Simulation summary

r2SCAN predicts that Ba₃ScNp₂O₉ [Cm] has a conduction-band density-of-states effective mass of 7.2 mₑ, a 300 K effective density of conduction-band states N_C of 4.9e+20 cm^-3, an energy distance to the next-lowest conduction band with the same spin orientation of 0.01 eV, a spin splitting between the conduction band edges of 0.45 eV, a hole effective mass m_p* of 15 mₑ and a DOS effective mass m*_DOS (holes) of 8.3 mₑ.
r²SCAN+U predicts that Cu₂RhO₂(SeO₄) [C2/c] has a 2p orbital population per O atom (occupied states) of 4.8 and a centroid of the occupied O 2p PDOS (E_F = 0) of -4.57 eV.